First-principles data

* LiScSTe in Pmm2, No. 25, under biaxial strain of -2% in the (001) plane: DFT (PBEsol) longest S–X distance (X = first-shell neighbor) 2.444 angstrom, (001) out-of-plane strain 1.876 %
* HfZrSn2S8 in Pm, No. 6, under biaxial strain of +2% in the (001) plane: PBE+D3(BJ) longest S–X distance (X = first-shell neighbor) 2.634 angstrom, (001) out-of-plane strain -1.317 %
* Pb4S2SeTe in Pm, No. 6, under biaxial strain of +2.25% in the (100) plane: rev-vdW-DF2 longest S–X distance (X = first-shell neighbor) 3.223 angstrom, (100) out-of-plane strain -2.235 %
* CuS2 (copper disulfide) in Pnnm, No. 58, uniaxially strained by +1% along [100]: DFT (PBE) longest S–X distance (X = first-shell neighbor) 2.036 angstrom, average lateral strain -0.354 %
* Mo2CoS4 in C2/m, +0.5% biaxial strain in the (001) plane: DFT (PBEsol) longest S–X distance (X = first-shell neighbor) 2.549 angstrom, (001) out-of-plane strain -0.381 %
* ZrWS2 in Pmm2, No. 25, uniaxially strained by -1% along [010]: DFT (PBE) longest S–X distance (X = first-shell neighbor) 2.584 angstrom, average lateral strain 0.356 %
* SnPtS4 in C2/m, No. 12, under biaxial strain of -1% in the (100) plane: PBE+D3(BJ) longest S–X distance (X = first-shell neighbor) 2.558 angstrom, (100) out-of-plane strain 1.383 %
* Sr2Pb2O3S in Fmm2, No. 42, under biaxial strain of +1.6% in the (001) plane: rev-vdW-DF2 longest S–X distance (X = first-shell neighbor) 2.894 angstrom, (001) out-of-plane strain -2.152 %
* LiFeS2O8 in C2/m, No. 12, 2 GPa: DFT (PBEsol) longest S–X distance (X = first-shell neighbor) 1.502 angstrom
* PbGeS2 in Pmc21, -1% uniaxial strain along [100]: rev-vdW-DF2 longest S–X distance (X = first-shell neighbor) 2.496 angstrom, average lateral strain 0.412 %
* Ge2Sb2SeSTe3 in Cm, at 2 GPa: DFT (r2SCAN) longest S–X distance (X = first-shell neighbor) 2.562 angstrom, (V − V0)/V0 -7.021 %
* PtSSe in C2/m, +1.5% biaxial strain in the (010) plane: PBE+D3(BJ) longest S–X distance (X = first-shell neighbor) 2.409 angstrom, (010) out-of-plane strain -0.712 %
* Cs4Ge3S3 in Fmm2, No. 42, 1.5 GPa: DFT (r2SCAN) longest S–X distance (X = first-shell neighbor) 2.489 angstrom, (V − V0)/V0 -7.386 %
* LiCrS2 in C2/m, +0.8% biaxial strain in the (001) plane: DFT (PBEsol) longest S–X distance (X = first-shell neighbor) 2.576 angstrom, (001) out-of-plane strain -0.484 %
* Cr2TiS4 in C2/m, No. 12, uniaxially strained by -2% along [001]: DFT (PBEsol) longest S–X distance (X = first-shell neighbor) 2.453 angstrom, average lateral strain 0.531 %
* VSn3S8 in P2/m, No. 10, uniaxially strained by +0.75% along [100]: PBE+D3(BJ) longest S–X distance (X = first-shell neighbor) 2.607 angstrom, average lateral strain -0.269 %
* AgAuS in Fddd, No. 70, under biaxial strain of +2.4% in the (001) plane: DFT (PBEsol) longest S–X distance (X = first-shell neighbor) 2.309 angstrom, (001) out-of-plane strain -3.821 %
* In8Te2Se3S3 in Pm, +1.5% biaxial strain in the (001) plane: PBE+D3(BJ) longest S–X distance (X = first-shell neighbor) 2.587 angstrom, (001) out-of-plane strain -1.225 %
* Cd2Zn6S7Se in Cm, -0.75% biaxial strain in the (010) plane: DFT (PBEsol) longest S–X distance (X = first-shell neighbor) 2.508 angstrom, (010) out-of-plane strain 0.724 %
* Zn4Se2STe in Pm, +0.75% biaxial strain in the (010) plane: DFT (PBEsol) longest S–X distance (X = first-shell neighbor) 2.400 angstrom, (010) out-of-plane strain -0.544 %
* ordered WS1.5Se0.5 in Cm, No. 8, under biaxial strain of -2% in the (100) plane: PBE+D3(BJ) longest S–X distance (X = first-shell neighbor) 2.402 angstrom, (100) out-of-plane strain 1.075 %
* ordered SnS0.5Se0.5 in Pmm2, No. 25, uniaxially strained by -1.5% along [010]: DFT (PBEsol) longest S–X distance (X = first-shell neighbor) 3.086 angstrom, average lateral strain 0.120 %
* Sn2S3Se in Pmc21, -1.2% uniaxial strain along [010]: PBE+D3(BJ) longest S–X distance (X = first-shell neighbor) 2.606 angstrom, average lateral strain 0.332 %
* Cs2S3 in Cmc21, +1% biaxial strain in the (010) plane: DFT (PBEsol) longest S–X distance (X = first-shell neighbor) 2.090 angstrom, (010) out-of-plane strain -1.095 %
* Pb3SSe2 in Immm, No. 71, under biaxial strain of +2.4% in the (001) plane: DFT (PBE) longest S–X distance (X = first-shell neighbor) 3.152 angstrom, (001) out-of-plane strain -1.686 %
* TlTaS3 in Pnma, +1.5% uniaxial strain along [100]: DFT (r2SCAN) longest S–X distance (X = first-shell neighbor) 2.765 angstrom, average lateral strain -0.532 %
* MoReS3Se in Pm, No. 6, under biaxial strain of +2% in the (001) plane: PBE+D3(BJ) longest S–X distance (X = first-shell neighbor) 2.461 angstrom, (001) out-of-plane strain -1.142 %
* Na6AsPS4Se4 in P1, No. 1, under biaxial strain of -0.5% in the (001) plane: DFT (PBEsol) longest S–X distance (X = first-shell neighbor) 2.199 angstrom, (001) out-of-plane strain 0.426 %
* Pb4SSeTe2 in C2/m, No. 12, uniaxially strained by -1.5% along [100]: DFT-LDA longest S–X distance (X = first-shell neighbor) 2.959 angstrom, average lateral strain 0.530 %
* WMo3S5Se3 in Cm, No. 8, under biaxial strain of -0.75% in the (100) plane: PBE+D3(BJ) longest S–X distance (X = first-shell neighbor) 2.408 angstrom, (100) out-of-plane strain 0.277 %
* AgCuS2 in P21/c, No. 14: DFT (PBE) longest S–X distance (X = first-shell neighbor) 2.535 angstrom
* Zn3S2Se in C222, +2.4% uniaxial strain along [010]: DFT (PBE) longest S–X distance (X = first-shell neighbor) 2.432 angstrom, average lateral strain -0.619 %